DFT results

scalar-relativistic Hartree-Fock gives an isolated neutral Sb–Sb atom pair (lowest electronic state found, relative to the separate atoms) (remark: not checked against measurements) an interaction energy at a separation of 0.8 Å of 762.1 eV, an interaction energy at a separation of 0.9 Å of 489.0 eV, an interaction energy at a separation of 1 Å of 310.8 eV, an interaction energy at a separation of 1.1 Å of 199.1 eV, an interaction energy at a separation of 1.2 Å of 129.7 eV and an interaction energy at a separation of 1.3 Å of 85.98 eV.
scalar-relativistic PBE0 gives the neon–cesium neutral-atom pair in isolation (lowest electronic state found, relative to the separate atoms) (remark: not checked against measurements) an interaction energy at a separation of 1.2 Å of 42.21 eV, an interaction energy at a separation of 1.3 Å of 29.59 eV, an interaction energy at a separation of 1.4 Å of 21.17 eV, an interaction energy at a separation of 1.5 Å of 15.28 eV, an interaction energy at a separation of 1.6 Å of 11.02 eV and an interaction energy at a separation of 1.8 Å of 5.622 eV.
scalar-relativistic MP2 predicts that the tin–platinum neutral-atom pair in isolation (lowest electronic state found, relative to the separate atoms) (remark: not checked against measurements) has an interaction energy at a separation of 0.9 Å of 495.5 eV and an interaction energy at a separation of 1 Å of 314.0 eV.
scalar-relativistic ωB97M-V gives the beryllium–lutetium neutral-atom pair in isolation (lowest electronic state found, relative to the separate atoms) (remark: not checked against measurements) an interaction energy at a separation of 1.6 Å of 5.075 eV, an interaction energy at a separation of 1.8 Å of 2.671 eV, an interaction energy at a separation of 2 Å of 1.229 eV, an interaction energy at a separation of 2.2 Å of 0.454 eV and an interaction energy at a separation of 2.4 Å of -0.172 eV.
scalar-relativistic Hartree-Fock predicts that the phosphorus–tin neutral-atom pair in isolation (lowest electronic state found, relative to the separate atoms) (remark: not checked against measurements) has an interaction energy at a separation of 0.25 Å of 8017.9 eV, an interaction energy at a separation of 0.3 Å of 5352.9 eV, an interaction energy at a separation of 0.35 Å of 3708.8 eV, an interaction energy at a separation of 0.4 Å of 2607.0 eV, an interaction energy at a separation of 0.45 Å of 1882.9 eV and an interaction energy at a separation of 0.5 Å of 1396.9 eV.
scalar-relativistic LDA predicts that an isolated pair of neutral K and Cu atoms (lowest electronic state found, relative to the separate atoms) (remark: not checked against measurements) has an interaction energy at a separation of 0.5 Å of 1042.0 eV, an interaction energy at a separation of 0.6 Å of 551.8 eV, an interaction energy at a separation of 0.7 Å of 303.1 eV, an interaction energy at a separation of 0.8 Å of 177.5 eV, an interaction energy at a separation of 0.9 Å of 109.5 eV and an interaction energy at a separation of 1 Å of 69.29 eV.
scalar-relativistic PBE0 predicts that the helium–lutetium neutral-atom pair in isolation (lowest electronic state found, relative to the separate atoms) (remark: not checked against measurements) has an interaction energy at a separation of 0.1 Å of 8863.4 eV, an interaction energy at a separation of 0.125 Å of 6075.9 eV, an interaction energy at a separation of 0.15 Å of 4363.5 eV, an interaction energy at a separation of 0.2 Å of 2432.4 eV, an interaction energy at a separation of 0.25 Å of 1468.9 eV and an interaction energy at a separation of 0.3 Å of 950.9 eV.
scalar-relativistic CCSD(T) predicts that the manganese–platinum neutral-atom pair in isolation (lowest electronic state found, relative to the separate atoms) (remark: not checked against measurements; lacks spin-orbit coupling, which matters here) has an interaction energy at a separation of 1.6 Å of 7.023 eV.
scalar-relativistic r2SCAN predicts that the iridium–thallium neutral-atom pair in isolation (lowest electronic state found, relative to the separate atoms) (remark: not checked against measurements) has an interaction energy at a separation of 1 Å of 361.4 eV and an interaction energy at a separation of 1.1 Å of 231.0 eV.
scalar-relativistic ωB97M-V gives the bromine–krypton neutral-atom pair in isolation (lowest electronic state found, relative to the separate atoms) (remark: not checked against measurements) an interaction energy at a separation of 1.3 Å of 54.19 eV, an interaction energy at a separation of 1.4 Å of 37.53 eV, an interaction energy at a separation of 1.5 Å of 26.49 eV, an interaction energy at a separation of 1.6 Å of 19.14 eV, an interaction energy at a separation of 1.8 Å of 9.715 eV and an interaction energy at a separation of 2 Å of 4.801 eV.
scalar-relativistic CCSD(T) gives an isolated pair of neutral Be and Mn atoms (lowest electronic state found, relative to the separate atoms) (remark: not checked against measurements; less sure, as one determinant describes the pair poorly) an interaction energy at a separation of 1.3 Å of 6.623 eV, an interaction energy at a separation of 1.4 Å of 5.013 eV, an interaction energy at a separation of 1.6 Å of 3.125 eV and an interaction energy at a separation of 1.8 Å of 2.034 eV.
scalar-relativistic CCSD(T) gives the calcium–technetium neutral-atom pair in isolation (lowest electronic state found, relative to the separate atoms) (remark: not checked against measurements) an interaction energy at a separation of 1.3 Å of 29.83 eV, an interaction energy at a separation of 1.4 Å of 18.54 eV, an interaction energy at a separation of 1.5 Å of 11.33 eV, an interaction energy at a separation of 1.6 Å of 6.878 eV and an interaction energy at a separation of 2.2 Å of 0.307 eV.
scalar-relativistic r2SCAN gives the magnesium–krypton neutral-atom pair in isolation (lowest electronic state found, relative to the separate atoms) (remark: not checked against measurements) an interaction energy at a separation of 0.5 Å of 907.0 eV, an interaction energy at a separation of 0.6 Å of 529.7 eV, an interaction energy at a separation of 0.7 Å of 312.8 eV, an interaction energy at a separation of 0.8 Å of 194.1 eV, an interaction energy at a separation of 0.9 Å of 127.7 eV and an interaction energy at a separation of 1 Å of 88.10 eV.
scalar-relativistic ωB97M-V predicts that the zinc–iodine neutral-atom pair in isolation (lowest electronic state found, relative to the separate atoms) (remark: not checked against measurements) has an interaction energy at a separation of 0.7 Å of 753.9 eV, an interaction energy at a separation of 0.8 Å of 458.4 eV, an interaction energy at a separation of 0.9 Å of 278.8 eV, an interaction energy at a separation of 1 Å of 171.6 eV, an interaction energy at a separation of 1.1 Å of 107.9 eV and an interaction energy at a separation of 1.2 Å of 69.25 eV.
scalar-relativistic Hartree-Fock predicts that the tantalum–gold neutral-atom pair in isolation (lowest electronic state found, relative to the separate atoms) (remark: not checked against measurements) has an interaction energy at a separation of 0.45 Å of 7609.4 eV, an interaction energy at a separation of 0.5 Å of 5347.9 eV, an interaction energy at a separation of 0.6 Å of 2707.2 eV, an interaction energy at a separation of 0.7 Å of 1485.6 eV, an interaction energy at a separation of 0.8 Å of 852.2 eV and an interaction energy at a separation of 0.9 Å of 504.5 eV.
scalar-relativistic r2SCAN gives an isolated neutral Cr–Cr atom pair (lowest electronic state found, relative to the separate atoms) (remark: not checked against measurements) an interaction energy at a separation of 0.5 Å of 1049.1 eV, an interaction energy at a separation of 0.6 Å of 527.3 eV, an interaction energy at a separation of 0.7 Å of 275.3 eV, an interaction energy at a separation of 0.8 Å of 150.3 eV, an interaction energy at a separation of 0.9 Å of 84.56 eV and an interaction energy at a separation of 1 Å of 47.34 eV.
scalar-relativistic LDA gives the sodium–magnesium neutral-atom pair in isolation (lowest electronic state found, relative to the separate atoms) (remark: not checked against measurements) an interaction energy at a separation of 1.4 Å of 8.248 eV, an interaction energy at a separation of 1.5 Å of 6.341 eV, an interaction energy at a separation of 1.6 Å of 4.947 eV, an interaction energy at a separation of 1.8 Å of 3.033 eV, an interaction energy at a separation of 2 Å of 1.774 eV and an interaction energy at a separation of 2.2 Å of 0.926 eV.
scalar-relativistic PBE0 gives the silicon–rhenium neutral-atom pair in isolation (lowest electronic state found, relative to the separate atoms) (remark: not checked against measurements) an interaction energy at a separation of 0.25 Å of 9796.3 eV, an interaction energy at a separation of 0.3 Å of 6237.1 eV, an interaction energy at a separation of 0.35 Å of 4177.8 eV, an interaction energy at a separation of 0.4 Å of 2906.5 eV, an interaction energy at a separation of 0.45 Å of 2067.0 eV and an interaction energy at a separation of 0.5 Å of 1489.5 eV.
scalar-relativistic MP2 predicts that an isolated pair of neutral Ni and Lu atoms (lowest electronic state found, relative to the separate atoms) (remark: not checked against measurements; far from CCSD(T), as second order isn't enough) has an interaction energy at a separation of 1.3 Å of 22.71 eV, an interaction energy at a separation of 1.4 Å of 11.13 eV, an interaction energy at a separation of 1.5 Å of 4.192 eV, an interaction energy at a separation of 1.6 Å of 0.077 eV, an interaction energy at a separation of 1.8 Å of -3.707 eV and an interaction energy at a separation of 2 Å of -5.003 eV.
scalar-relativistic ωB97M-V gives an isolated pair of neutral K and Rb atoms (lowest electronic state found, relative to the separate atoms) (remark: not checked against measurements) an interaction energy at a separation of 0.25 Å of 7717.4 eV, an interaction energy at a separation of 0.3 Å of 5049.0 eV, an interaction energy at a separation of 0.35 Å of 3506.4 eV, an interaction energy at a separation of 0.4 Å of 2521.8 eV, an interaction energy at a separation of 0.45 Å of 1791.0 eV and an interaction energy at a separation of 0.5 Å of 1302.7 eV.
scalar-relativistic ωB97M-V predicts that an isolated pair of neutral N and K atoms (lowest electronic state found, relative to the separate atoms) (remark: not checked against measurements) has an interaction energy at a separation of 0.1 Å of 9893.2 eV, an interaction energy at a separation of 0.125 Å of 6955.8 eV, an interaction energy at a separation of 0.15 Å of 5144.4 eV, an interaction energy at a separation of 0.2 Å of 3064.3 eV, an interaction energy at a separation of 0.25 Å of 1941.2 eV and an interaction energy at a separation of 0.3 Å of 1288.4 eV.
scalar-relativistic r2SCAN gives an isolated pair of neutral Ca and Tl atoms (lowest electronic state found, relative to the separate atoms) (remark: not checked against measurements) an interaction energy at a separation of 0.7 Å of 736.0 eV, an interaction energy at a separation of 0.8 Å of 444.1 eV and an interaction energy at a separation of 0.9 Å of 279.4 eV.
scalar-relativistic PBE0 predicts that the sodium–zinc neutral-atom pair in isolation (lowest electronic state found, relative to the separate atoms) (remark: not checked against measurements) has an interaction energy at a separation of 1.6 Å of 5.931 eV, an interaction energy at a separation of 1.8 Å of 3.277 eV, an interaction energy at a separation of 2 Å of 1.774 eV, an interaction energy at a separation of 2.2 Å of 0.901 eV, an interaction energy at a separation of 2.4 Å of 0.399 eV and an interaction energy at a separation of 2.6 Å of 0.122 eV.
scalar-relativistic Hartree-Fock gives the neon–selenium neutral-atom pair in isolation (lowest electronic state found, relative to the separate atoms) (remark: not checked against measurements) an interaction energy at a separation of 1 Å of 52.75 eV, an interaction energy at a separation of 1.1 Å of 32.98 eV, an interaction energy at a separation of 1.2 Å of 21.27 eV, an interaction energy at a separation of 1.3 Å of 14.19 eV, an interaction energy at a separation of 1.4 Å of 9.832 eV and an interaction energy at a separation of 1.5 Å of 7.100 eV.
scalar-relativistic LDA predicts that an isolated pair of neutral Cs and Pt atoms (lowest electronic state found, relative to the separate atoms) (remark: not checked against measurements; lacks spin-orbit coupling, which matters here) has an interaction energy at a separation of 1.2 Å of 133.2 eV, an interaction energy at a separation of 1.3 Å of 83.61 eV, an interaction energy at a separation of 1.4 Å of 52.09 eV, an interaction energy at a separation of 1.5 Å of 31.79 eV, an interaction energy at a separation of 1.6 Å of 18.60 eV and an interaction energy at a separation of 1.8 Å of 4.543 eV.
scalar-relativistic PBE0 predicts that the molybdenum–bismuth neutral-atom pair in isolation (lowest electronic state found, relative to the separate atoms) (remark: not checked against measurements; lacks spin-orbit coupling, which matters here) has an interaction energy at a separation of 2 Å of 3.266 eV, an interaction energy at a separation of 2.2 Å of -0.063 eV and an interaction energy at a separation of 2.4 Å of -1.319 eV.
scalar-relativistic MP2 gives the boron–fluorine neutral-atom pair in isolation (lowest electronic state found, relative to the separate atoms) (remark: not checked against measurements) an interaction energy at a separation of 0.6 Å of 69.21 eV, an interaction energy at a separation of 0.7 Å of 31.14 eV, an interaction energy at a separation of 0.8 Å of 10.95 eV, an interaction energy at a separation of 0.9 Å of 0.473 eV, an interaction energy at a separation of 1 Å of -4.757 eV and an interaction energy at a separation of 1.1 Å of -7.151 eV.
scalar-relativistic Hartree-Fock predicts that the hydrogen–neon neutral-atom pair in isolation (lowest electronic state found, relative to the separate atoms) (remark: not checked against measurements) has an interaction energy at a separation of 2 Å of 0.205 eV, an interaction energy at a separation of 2.2 Å of 0.107 eV and an interaction energy at a separation of 2.4 Å of 0.055 eV.
scalar-relativistic Hartree-Fock gives the boron–gallium neutral-atom pair in isolation (lowest electronic state found, relative to the separate atoms) (remark: not checked against measurements) an interaction energy at a separation of 0.1 Å of 10849.9 eV, an interaction energy at a separation of 0.125 Å of 7530.3 eV, an interaction energy at a separation of 0.15 Å of 5450.5 eV, an interaction energy at a separation of 0.2 Å of 3091.3 eV, an interaction energy at a separation of 0.25 Å of 1906.9 eV and an interaction energy at a separation of 0.3 Å of 1263.9 eV.
scalar-relativistic r2SCAN predicts that the bromine–rhenium neutral-atom pair in isolation (lowest electronic state found, relative to the separate atoms) (remark: not checked against measurements) has an interaction energy at a separation of 0.35 Å of 8955.3 eV, an interaction energy at a separation of 0.4 Å of 6127.7 eV, an interaction energy at a separation of 0.45 Å of 4324.0 eV, an interaction energy at a separation of 0.5 Å of 3094.7 eV, an interaction energy at a separation of 0.6 Å of 1617.7 eV and an interaction energy at a separation of 0.7 Å of 906.0 eV.
scalar-relativistic Hartree-Fock predicts that an isolated pair of neutral Ca and Ru atoms (lowest electronic state found, relative to the separate atoms) (remark: not checked against measurements) has an interaction energy at a separation of 0.6 Å of 891.6 eV, an interaction energy at a separation of 0.7 Å of 531.2 eV, an interaction energy at a separation of 0.8 Å of 311.0 eV, an interaction energy at a separation of 0.9 Å of 186.4 eV, an interaction energy at a separation of 1 Å of 115.5 eV and an interaction energy at a separation of 1.1 Å of 73.63 eV.
scalar-relativistic r2SCAN gives an isolated pair of neutral Zn and Zr atoms (lowest electronic state found, relative to the separate atoms) (remark: not checked against measurements) an interaction energy at a separation of 0.3 Å of 7744.1 eV, an interaction energy at a separation of 0.35 Å of 5201.4 eV, an interaction energy at a separation of 0.4 Å of 3622.9 eV, an interaction energy at a separation of 0.45 Å of 2578.2 eV, an interaction energy at a separation of 0.5 Å of 1890.2 eV and an interaction energy at a separation of 0.6 Å of 1046.2 eV.